## Ti$_{2}$Si(10$\bar{1}$0) surface (P$\bar{6}$2m), 11.8 Å film
DFT (PBEsol) results
work function: 4.01 eV

## Pd$_{6}$SnTe$_{2}$(10$\bar{1}$0) surface (P$\bar{6}$2m), 19.3 Å film
DFT-LDA results
work function: 4.76 eV

## Hf4MoPd (P4/mmm), (101) surface, 9.4 Å film
DFT-LDA results
work function: 3.66 eV

## Ti4N3 (I4/mmm), (100) surface, 6.3 Å film
DFT (PBEsol) results
work function: 3.01 eV

## TiSi$_{2}$C$_{3}$(11$\bar{2}$0) surface (P3m1), 4.7 Å film
DFT-LDA results
work function: 4.57 eV

## LaRhPdIn$_{2}$(100) surface (P4/nmm), 6.8 Å film
DFT (PBEsol) results
work function: 3.74 eV

## Sc$_{3}$Pd$_{2}$(110) surface (P4/mmm), 6.9 Å film
r2SCAN meta-GGA results
work function: 3.50 eV

## NbVB(001) surface (I4/mmm), 19.5 Å film
r2SCAN+D3(BJ) results
work function: 3.60 eV